MnInBr3 (Pnma) by hybrid DFT (HSE06) → theoretical Eg 2.46 eV
Na2HfSi2O7 (P-1) by hybrid DFT (HSE06) → theoretical Eg 6.48 eV
MnScZr2S6 (R3) by DFT (r2SCAN) → theoretical Eg 0.00 eV
Rb3SeF (Pm-3m) by hybrid DFT (HSE06) → theoretical Eg 3.03 eV
Sr2RhIr3 (R-3m) by hybrid DFT (HSE06) → theoretical Eg 0.00 eV
FeAm2SbO7 (Imma) by hybrid DFT (HSE06) → theoretical Eg 2.20 eV
Rb3LiPb4 (Cmcm) by hybrid DFT (HSE06) → theoretical Eg 0.55 eV
Na3Li2Co3N3 (P-62m) by hybrid DFT (HSE06) → theoretical Eg 0.91 eV